Simulation summary

r²SCAN predicts that VWMo₂Si₈ (Pmmm, orthorhombic) has a volume of 13.2 Å³/atom.
r²SCAN gives Mg₂SeTe (P-4m2, tetragonal) a volume of 29.8 Å³/atom.
HSE06 predicts that Mg2PbSnS4 (Pmm2) has a density of 4.766 g/cm³, a mean distance to the nearest neighbour of 2.642 Å, a lattice constant a of 3.839 Å, a lattice constant b of 5.661 Å, a lattice constant c of 8.060 Å and a mean distance from the S site to its 6 nearest neighbours of 2.806 Å.
LDA predicts that MgYScAl (F-43m, cubic) has a volume of 21.5 Å³/atom.
MVS predicts that In₂GaAl₂N₅ (R3m, rhombohedral) has a theoretical smallest direct gap of 1.383 eV.
LDA predicts that BaC₂ (C2/c, monoclinic) has a volume of 21.9 Å³/atom.
LDA+SOC predicts that MgScTa (I4mm) (on the lattice of MgScZr) has a density of states within about 0.2 eV of the Fermi level of 0.959 states/eV per atom and a mean Fermi velocity of 2.682 10⁵ m/s.
r2SCAN+D3(BJ) gives GaAlSeS (P3m1, trigonal) (-2% biaxial strain in the (0001) plane) an energy relative to the unstrained cell of 8.366 meV/atom and a mean in-plane stress, positive in tension of -2.916 GPa.